DFT results

When a neutral O vacancy in Ca2BiO2(PO4) (Cmc21) (O-rich) is calculated with DFT-r2SCAN, the E_f is 4.3 eV.